Calculated properties

compound, symmetry, case, functional, remark, result
ZnHg2CdS4, Cm, applied [010]–[100] shear of +1.5%, PBE, -, nearest-neighbor distance averaged over all atoms 2.468 Å; minimum distance from S to its nearest neighbors 2.357 Å; first-shell S bond distance (max.) 2.617 Å
tetragonal TiBaO3, P4mm, "(001)-plane biaxial strain: +2%, cell clamped out of plane", PBE, -, nearest-neighbor distance averaged over all atoms 2.106 Å; minimum distance from Ba to its nearest neighbors 2.838 Å; first-shell Ba bond distance (max.) 3.028 Å
GeSiO3, -, freestanding sheet, PBEsol, -, nearest-neighbor distance averaged over all atoms 1.818 Å; out-of-plane distance between the outermost atoms 4.043 Å; lattice parameter a 4.640 Å; average Si-site bond length (6 nearest neighbors) 1.779 Å
SnSiO4, F-43m, using the TiSiO4 cell parameters, PBEsol, -, nearest-neighbor distance averaged over all atoms 1.620 Å; average Sn-site bond length (4 nearest neighbors) 1.850 Å
NbCrCN, P3m1, on the lattice of NbMoCN, PBEsol, doubtful, nearest-neighbor distance averaged over all atoms 2.149 Å; average Cr-site bond length (6 nearest neighbors) 2.133 Å
YScN2, P4/mmm, +3.6% shear strain between [001] and [110], PBE, -, nearest-neighbor distance averaged over all atoms 2.361 Å; minimum distance from N to its nearest neighbors 2.361 Å; first-shell N bond distance (max.) 2.368 Å
CdPbSSe, R3m, using the PbZnSSe cell parameters, PBEsol, -, nearest-neighbor distance averaged over all atoms 2.729 Å; average Cd-site bond length (3 nearest neighbors) 2.638 Å
KSrCO3F, P-6m2, "+3% biaxial strain in the (11-20) plane, other dimensions held", PBE, -, nearest-neighbor distance averaged over all atoms 1.881 Å; minimum distance from C to its nearest neighbors 1.304 Å; first-shell C bond distance (max.) 1.308 Å
InTeI, -, "sheet, +3% uniaxial strain along a shortest lattice vector, other dimensions held", PBE, -, nearest-neighbor distance averaged over all atoms 2.789 Å; out-of-plane distance between the outermost atoms 4.987 Å; minimum distance from Te to its nearest neighbors 2.858 Å; first-shell Te bond distance (max.) 2.898 Å
Sb6TeSe5, P3m1, using the Bi6TeSe5 cell parameters, PBE+D3(BJ), -, nearest-neighbor distance averaged over all atoms 2.924 Å; mean distance between the Sb site and its first-shell neighbors 3.002 Å
cubic SrTiO3, Pm-3m, "+1.5% biaxial strain in the (001) plane, other dimensions held", PBE, -, nearest-neighbor distance averaged over all atoms 2.150 Å; minimum distance from Sr to its nearest neighbors 2.808 Å; first-shell Sr bond distance (max.) 2.829 Å
CsCl-type AuCs, -, "ε = +2.4% along [001], all other strain components zero", PBE, -, nearest-neighbor distance averaged over all atoms 3.816 Å; minimum distance from Au to its nearest neighbors 3.816 Å; first-shell Au bond distance (max.) 3.816 Å
Ti2PbCaO6, Pmm2, using the CaPbZr2O6 cell parameters, PBEsol, -, nearest-neighbor distance averaged over all atoms 2.005 Å; average Ti-site bond length (6 nearest neighbors) 2.096 Å
SnGe3, R3m, applied [0001]–[1-100] shear of +1.5%, PBE, -, nearest-neighbor distance averaged over all atoms 2.546 Å; minimum distance from Ge to its nearest neighbors 2.493 Å; first-shell Ge bond distance (max.) 2.692 Å
Ti3ZrS8, C222, "(001)-plane biaxial strain: -1.5%, cell clamped out of plane", r²SCAN, -, nearest-neighbor distance averaged over all atoms 2.404 Å; minimum distance from Zr to its nearest neighbors 2.496 Å; first-shell Zr bond distance (max.) 2.520 Å
Co3Mn, Pm-3m, using the MnZn3 cell parameters, PBEsol, -, nearest-neighbor distance averaged over all atoms 2.642 Å; average Co-site bond length (12 nearest neighbors) 2.642 Å
EuFe2PAs, I4mm, "-2.4% uniaxial strain along [100], other dimensions held", PBE, -, nearest-neighbor distance averaged over all atoms 2.385 Å; minimum distance from Eu to its nearest neighbors 3.101 Å; first-shell Eu bond distance (max.) 3.882 Å
ZnCd3S4, Pm, "(001)-plane biaxial strain: +1%, cell clamped out of plane", PBEsol, -, nearest-neighbor distance averaged over all atoms 2.449 Å; minimum distance from Cd to its nearest neighbors 2.508 Å; first-shell Cd bond distance (max.) 2.564 Å
1T-PtS2, -, "(0001)-plane biaxial strain: -3.6%, cell clamped out of plane", rev-vdW-DF2, -, nearest-neighbor distance averaged over all atoms 2.373 Å; minimum distance from Pt to its nearest neighbors 2.373 Å; first-shell Pt bond distance (max.) 2.373 Å
Nb5Ta3N8, P3m1, "(0001)-plane biaxial strain: -2.4%, cell clamped out of plane", r²SCAN, -, nearest-neighbor distance averaged over all atoms 2.196 Å; minimum distance from Ta to its nearest neighbors 2.193 Å; first-shell Ta bond distance (max.) 2.202 Å
SnPI, Cm, applied [010]–[001] shear of +2.25%, PBEsol, -, nearest-neighbor distance averaged over all atoms 2.694 Å; minimum distance from Sn to its nearest neighbors 2.524 Å; first-shell Sn bond distance (max.) 2.618 Å
Pb2NbZrO6, P4/mmm, "-4.5% biaxial strain in the (001) plane, other dimensions held", PBE, -, nearest-neighbor distance averaged over all atoms 2.149 Å; minimum distance from O to its nearest neighbors 1.975 Å; first-shell O bond distance (max.) 2.114 Å
inverse perovskite SnCa3O, -, applied [001]–[110] shear of +4.5%, r²SCAN, -, nearest-neighbor distance averaged over all atoms 2.603 Å; minimum distance from Ca to its nearest neighbors 2.414 Å; first-shell Ca bond distance (max.) 2.414 Å
CuAuNa2O4, Amm2, -, PBEsol, doubtful, nearest-neighbor distance averaged over all atoms 1.983 Å; lattice parameter a 5.647 Å